Rh₂Ru (I4/mmm) by r2SCAN+rVV10, from the optical spectrum -> plasma frequency ωp of the free electrons 8.53 eV
SnNbTi₂ (Fm3̄m) by r2SCAN, from the optical spectrum -> plasma frequency ωp of the free electrons 3.69 eV
PdMg₄Sr (Pmma) by r2SCAN, from the optical spectrum -> plasma frequency ωp of the free electrons 4.78 eV
WHfSi (Pnma) by r2SCAN, from the optical spectrum -> plasma frequency ωp of the free electrons 3.33 eV